## amorphous SiO2 with 4.1 OH per nm², C atom (in C5H13O2Si; bonded to 3 H and C) of the adsorbed product of the step O-H* + Si(nPr)(OMe)3 → O-Si(nPr)(OMe)2* + MeOH, coverage 0.69 per nm²
r2SCAN ΔSCF on r2SCAN+rVV10 geometries results
remark: not checked against measurements; one small patch, and a learned potential made the glass; the surface is metastable, as it has a lower form; the product may have lower forms
core-level C 1s binding-energy shift (relative to C bonded to 3 H and C in gaseous Si(nPr)(OMe)3): 0.27 eV
initial-state part of the C 1s shift (relative to C bonded to 3 H and C in gaseous Si(nPr)(OMe)3): 0.69 eV
final-state (screening) part of the C 1s shift (relative to C bonded to 3 H and C in gaseous Si(nPr)(OMe)3): -0.42 eV